Formula  Space group  Theory  Remark  Formation enthalpy [eV/atom]
α-OsP4  P21/c  MACE-MPA-0 (machine-learned potential)  -  -0.40
AuRuLa₄  No. 15  vdW-DF2  doubtful: it includes the strain energy of another functional's geometry  -0.42